Simulation summary

When FeSe (P4/nmm) is measured, the formation enthalpy is -75.3 kJ/mol (298 K). With HSEsol, we obtain for beta-iron(II) selenide in P4/nmm a formation energy per atom of -0.53 eV/atom.
Experiment gives CuGaS2 (I-42d) a refractive index of 2.67 (chalcopyrite) and a size of the birefringence of 0.0057 (ne < no). Calculations on chalcopyrite copper gallium sulfide with DFT-r2SCAN (remark: of the electrons alone, at long wavelengths) yield a refractive index (RI) of 2.73 and an optical anisotropy Δn of 0.00705.